{"compound": "PoTe2", "space_group": "P-3m1", "method": "r2SCAN+D4", "calculated minimum direct energy gap [eV]": 0.62}
{"compound": "HgGa2S2", "space_group": "P63/mmc, hexagonal", "method": "r2SCAN+rVV10", "ρ_calc [g cm⁻³]": 5.70, "decomposition energy ΔEd (compound minus competing phases) [meV per atom]": 37, "cohesive energy (E_coh) [eV atom⁻¹]": 3.17}